Q: What does r²SCAN give for K1 O13 P4 Ta1 [#19]?
A: The stiffness coefficient c44 is 17.2 GPa, the stiffness coefficient c55 is 51.5 GPa and the stiffness coefficient c66 is 45.2 GPa.

Q: What does r²SCAN+U give for Gd3 Mo1 O7 [#62]?
A: The stiffness coefficient c11 is 252 GPa, the stiffness coefficient c12 is 123 GPa, the stiffness coefficient c13 is 68.1 GPa, the stiffness coefficient c22 is 288 GPa, the stiffness coefficient c23 is 103 GPa and the stiffness coefficient c33 is 176 GPa.